Formula	Case	Theory	d_avg of the Pb–host bonds with Pb in atomic layer 6 [angstrom]	Mean Pb–host bond length in the ninth atomic layer [angstrom]
clean Si(001)-2×1, calculated in a cell of four dimers	neutral Pb atom on Si's site, 1.18 nm² cell	r2SCAN+rVV10	2.58	2.57